Within r2SCAN, the (010) surface of Cr4N (Fdd2) (6.9 Å film) is found to have a calculated band gap of 0.00 eV.
A (11-20) slab of Li4BaBi2 intermetallic (R-3m) (12.1 Å film) was studied in PBEsol, where its surface energy equals 0.63 J/m2.
Within HSE06, P substituting for O (next to 2 Ta) in Ba2TaRuO6 (P4/mmm) (1 in 24) is found to have a substitution energy of 8.33 eV.
hafnium palladium silicide (HfPd2Si2) (I4/mmm) was studied in PBEsol, where its lowest optical phonon at the zone centre (negative if imaginary) equals 52.23 cm⁻¹.